According to PET-MAD-S 1.6 (machine-learned potential), SrAl4 (#139) (ε_[001] = -3%, uniaxial) has a softest optical mode frequency at q = 0 (negative if unstable) of 80.24 cm^-1. At the PBE+D3(BJ) level, CuAu-ordered In0.5Ga0.5Sb shows a softest optical mode frequency at q = 0 (negative if unstable) of 38.34 cm^-1. At the PET-OMat-S (machine-learned potential) level, ZrC (#194) (at p = 5 GPa) shows a softest optical mode frequency at q = 0 (negative if unstable) of 207.2 cm^-1. According to PET-OMAD-S (machine-learned potential), Cd3Al (#123) has a softest optical mode frequency at q = 0 (negative if unstable) of 37.86 cm^-1. At the MACE-MPA-0 (machine-learned potential) level, KAgO (#216) shows a softest optical mode frequency at q = 0 (negative if unstable) of 93.49 cm^-1. According to revPBE+D3(BJ), ordered AlP0.5As0.5 (#160) has a softest optical mode frequency at q = 0 (negative if unstable) of 86.74 cm^-1. According to Stillinger-Weber (force field), ordered Cd0.2Hg0.8S (#44) has a softest optical mode frequency at q = 0 (negative if unstable) of 50.07 cm^-1. At the PET-MAD-S 1.6 (machine-learned potential) level, ordered Zr0.25Ti0.75Si0.5Ge0.5 (#47) shows a softest optical mode frequency at q = 0 (negative if unstable) of -52.56 cm^-1. According to EAM (force field), Fe3Co2Ni (#123) has a softest optical mode frequency at q = 0 (negative if unstable) of 141.4 cm^-1. At the PBE+D3(BJ) level, SnO (#31) (ε_[001] = -0.5%, uniaxial) shows a softest optical mode frequency at q = 0 (negative if unstable) of 95.68 cm^-1. According to MACE-MPA-0 (machine-learned potential), MoSi3C4 (#156) has a softest optical mode frequency at q = 0 (negative if unstable) of 96.31 cm^-1. At the DFT-PBE level, GeHgTe2 (#166) shows a softest optical mode frequency at q = 0 (negative if unstable) of 52.93 cm^-1. According to MACE-MPA-0 (machine-learned potential), ordered AlP0.2As0.8 (#119) has a softest optical mode frequency at q = 0 (negative if unstable) of 76.55 cm^-1. At the DFT (LDA) level, CuAu-I Ga0.5Al0.5As (ε_biax = -1% in the (001) plane) shows a softest optical mode frequency at q = 0 (negative if unstable) of 81.13 cm^-1. At the EAM (force field) level, Ti3MoAl8 (#44) shows a softest optical mode frequency at q = 0 (negative if unstable) of 64.73 cm^-1. At the DFT-PBEsol level, WS3 (#221) (ε_biax = +4.5% in the (001) plane) (remark: doubtful) shows a softest optical mode frequency at q = 0 (negative if unstable) of -128.7 cm^-1. According to SevenNet-0 (machine-learned potential), MgHfTiO5 (#38) has a softest optical mode frequency at q = 0 (negative if unstable) of 72.92 cm^-1. According to DFT (LDA), zincblende ZnS (+2% biaxial (001) strain at constant perpendicular cell length) has a softest optical mode frequency at q = 0 (negative if unstable) of 271.9 cm^-1, a mean high-frequency relative permittivity of 6.153 and a long-wavelength refractive index n∞ averaged over polarisation directions of 2.481. In experiments on unstrained ZnS (sphalerite, F-43m), the refractive index is 2.368 (visible). In experiments on unstrained ZnS (zincblende, F-43m), the electronic permittivity is 5.07. At the DFT-PBE level, YLuO3 (#156) shows a softest optical mode frequency at q = 0 (negative if unstable) of 116.6 cm^-1, a mean high-frequency relative permittivity of 4.360, a long-wavelength refractive index n∞ averaged over polarisation directions of 2.088 and a signed birefringence (nε − nω) of -0.043. According to DFT-PBEsol, ordered SrHf0.5Zr0.5O3 (#123) (in the Ba2HfZrO6 lattice) has a softest optical mode frequency at q = 0 (negative if unstable) of -71.49 cm^-1, a mean high-frequency relative permittivity of 4.546, a long-wavelength refractive index n∞ averaged over polarisation directions of 2.132 and a signed birefringence (nε − nω) of -0.002. According to PBE+D3(BJ), ordered AlSe0.75S0.25 (#156) (ε_biax = -0.8% in the (0001) plane) has a softest optical mode frequency at q = 0 (negative if unstable) of 21.54 cm^-1, a mean high-frequency relative permittivity of 6.668, a long-wavelength refractive index n∞ averaged over polarisation directions of 2.582 and a signed birefringence (nε − nω) of -0.326. According to DFT-PBEsol, ordered Sn0.5Si0.5O2 (#65) (ε_biax = -2% in the (001) plane) has a softest optical mode frequency at q = 0 (negative if unstable) of 120.5 cm^-1 and a mean high-frequency relative permittivity of 4.008. According to MACE-MPA-0 (machine-learned potential), ThNi2 (#191) has a softest optical mode frequency at q = 0 (negative if unstable) of 75.14 cm^-1. According to DFT-PBEsol, SiGe2N4 (#122) has a softest optical mode frequency at q = 0 (negative if unstable) of 168.5 cm^-1, a mean high-frequency relative permittivity of 5.361, a long-wavelength refractive index n∞ averaged over polarisation directions of 2.315 and a signed birefringence (nε − nω) of -0.007. According to DFT-PBE, CaCuH3 (#221) has a softest optical mode frequency at q = 0 (negative if unstable) of 152.3 cm^-1. According to DFT-PBEsol, cubic Cs3AlF6 (Fm-3m) (-1% uniaxial strain along [110]) has a softest optical mode frequency at q = 0 (negative if unstable) of -49.08 cm^-1, a mean high-frequency relative permittivity of 2.334 and a long-wavelength refractive index n∞ averaged over polarisation directions of 1.528. According to DFT-PBE, WMo2Si6 (#21) has a softest optical mode frequency at q = 0 (negative if unstable) of 168.3 cm^-1. According to rigid-ion Morse (force field), MgAl2O4 (#74) (ε_biax = +1.2% in the (010) plane) has a softest optical mode frequency at q = 0 (negative if unstable) of 207.7 cm^-1. According to DFT-PBEsol, ordered Hf0.5Ti0.5O2 (#11) has a softest optical mode frequency at q = 0 (negative if unstable) of 19.72 cm^-1, a mean high-frequency relative permittivity of 3.591 and a long-wavelength refractive index n∞ averaged over polarisation directions of 1.895. Measurements on Hf0.5Ti0.5O2 (orthorhombic, Pbcn) find a refractive index of 2.2 (film, at 550 nm, annealed, XPS Hf:Ti 0.38:0.62). According to PET-OMAD-S+D3(BJ) (machine-learned potential), LiCuO2 (C2/m) (at 5 GPa) has a softest optical mode frequency at q = 0 (negative if unstable) of 223.9 cm^-1. According to PET-OMAD-S+D3(BJ) (machine-learned potential), ordered In0.5Ga0.5Se0.5Te0.5 (#160) (ε_biax = +1% in the (0001) plane) has a softest optical mode frequency at q = 0 (negative if unstable) of 37.31 cm^-1. At the MACE-MPA-0 (machine-learned potential) level, Pb2SnNbO6 (#123) shows a softest optical mode frequency at q = 0 (negative if unstable) of -83.15 cm^-1.